Simulation summary

When Zn on the Si site in beta-silicon carbide (3C polytype, charge 0, spin 1, about C3v symmetry, nucleus: Si with 4 C at 1.84 to 1.90 Å, 3.74 Å from the atom with the most spin, mean of 3 alike) is calculated with DD-PBE0 on HSE06 geometries (remark: the isotropic part lacks core polarization), the isotropic ²⁹Si hyperfine coupling a is -1.21 MHz and the axial ²⁹Si hyperfine coupling b (A∥ = a + 2b) is -0.70 MHz. When the complex formed by an interstitial Cr atom and a substitutional Zn atom in c-silicon (charge +1, spin 3/2, about C3v symmetry, nucleus: Si with 4 Si at 2.36 to 2.40 Å and 1 Cr at 2.87 Å, 2.87 Å from the atom with the most spin, mean of 3 alike) is calculated with DD-PBE0 on HSE06 geometries (remark: may be spin-contaminated; the isotropic part lacks core polarization), the isotropic ²⁹Si hyperfine coupling a is -1.31 MHz and the axial ²⁹Si hyperfine coupling b (A∥ = a + 2b) is -1.50 MHz.